Computed values

r2SCAN+rVV10 predicts that CdIn2GeAs4 (space group I-42m) has a net spin moment of 0.00 μ_B/atom.

r²SCAN gives Li3MnO3 (space group No. 136) a net spin moment of 0.00 μ_B/atom.

r²SCAN gives HoNi4In6 (space group No. 121) (remark: 4f moments left out) a net spin moment of 0.00 μ_B/atom.

r²SCAN gives TiMoN2 (space group P-6m2) a net spin moment of 0.00 μ_B/atom.

r²SCAN gives V2Mn3Ga (space group No. 65) a net spin moment of 0.70 μ_B/atom.

r²SCAN gives GaAl7O12 (space group No. 148) a net spin moment of 0.00 μ_B/atom.

r2SCAN+rVV10 predicts that TiP2 (space group No. 62) has a net spin moment of 0.00 μ_B/atom.

HSE06+D3 predicts that CuAu-ordered GaAlAs2 has a net spin moment of 0.00 μ_B/atom.

r2SCAN+D4 gives Sb2OSe2 (space group No. 129) a net spin moment of 0.00 μ_B/atom.

r2SCAN+D4 predicts that GaSb24As7S48 (space group No. 8) has a net spin moment of 0.00 μ_B/atom.

B3LYP predicts that Ba7VW8O32 (space group No. 1) (remark: the magnetic order is undecided) has a net spin moment of 0.06 μ_B/atom.

r2SCAN+U gives ZnV3O(PO4)3 (space group P21) (remark: the magnetic order is undecided) a net spin moment of 0.30 μ_B/atom.

revTPSS gives HfZrN2 (space group No. 166) a net spin moment of 0.00 μ_B/atom.

r²SCAN gives Bi5Os2O12 (space group No. 12) a net spin moment of 0.00 μ_B/atom.

r2SCAN+rVV10 gives KZnAs (space group P4/nmm) a net spin moment of 0.00 μ_B/atom.

r²SCAN predicts that ZrSnF6 (space group No. 13) has a net spin moment of 0.00 μ_B/atom.